Q: What does r2SCAN meta-GGA give for ordered Na$_{1.5}$Li$_{0.5}$CO$_{3}$ (space group #187)?
A: The formation energy per atom is -1.83 eV per atom.

Q: What does PET-OMAD-S (machine-learned potential) give for As4 Cu1 Pd1 Sr2 (space group #38)?
A: The formation energy per atom is -0.73 eV per atom.

Task: estimate the HSE06 hybrid DFT result for Ca2Cd2P3 (space group C2/m).
Answer: formation energy per atom -0.77 eV per atom

Task: estimate the rev-vdW-DF2 result for Hf4NbS10 (space group C2/m) (remark: doubtful: it includes the strain energy of another functional's geometry).
Answer: formation energy per atom -1.67 eV per atom

Q: What does DFT (PBEsol) give for ordered Ga$_{0.5}$Al$_{0.5}$As$_{0.25}$Sb$_{0.75}$ (space group #8)?
A: The formation energy per atom is -0.17 eV per atom.

Task: estimate the DFT (PBEsol) result for ordered Mg$_{0.5}$Zn$_{0.5}$Se$_{0.75}$Te$_{0.25}$ (space group #8).
Answer: formation energy per atom -0.84 eV per atom

Q: What does optB86b-vdW give for ordered Ta$_{1.5}$Nb$_{0.5}$Ru (space group #38)?
A: The formation energy per atom is -0.25 eV per atom.

Task: estimate the DFT (PBEsol) result for Ca1 Pb1 Se4 Sr2 (space group #10).
Answer: formation energy per atom -1.66 eV per atom

Task: estimate the HSE06 hybrid DFT result for Cd1 S1 Te2 Zn2 (space group #156).
Answer: formation energy per atom -0.68 eV per atom

Q: What does PET-OMat-S (machine-learned potential) give for Hf1 Mo2 N3 (space group #182)?
A: The formation energy per atom is -0.82 eV per atom.

Q: What does MACE-MPA-0 (machine-learned potential) give for ordered Ta$_{0.5}$Nb$_{0.5}$P (space group #7)?
A: The formation energy per atom is -0.92 eV per atom.

Q: What does MS2 give for Cu2SiS3 (space group Cmc21) (remark: doubtful: it includes the strain energy of another functional's geometry)?
A: The formation energy per atom is -0.40 eV per atom.